First-principles data

We ran HSE06 multiphonon and radiative capture in SRH statistics on Ga19In17N36:C (thickness 400 nm, background doping 1e17 cm⁻³) and found that its base-10 logarithm of the SRH lifetime τ_SRH is -8.83 s.

We ran VASP (HSE06 on PBE+U geometries) on a 10 nm layer of Ga21In15N36:Cd and found that its base-10 logarithm of the SRH lifetime τ_SRH is -4.39 s.

We ran HSE06 multiphonon and radiative capture coefficients in Shockley-Read-Hall statistics on a 8 nm layer of Ga18In18N36:Ba and found that its base-10 logarithm of the SRH lifetime τ_SRH is -9.55 s.

When Ga17In19N36:Zn (thickness 1000 nm, background doping 1e17 cm⁻³) is calculated with VASP (HSE06 on PBE+U geometries), the base-10 logarithm of the SRH lifetime τ_SRH is -5.81 s and the power conversion efficiency (PCE) is 24.3 %.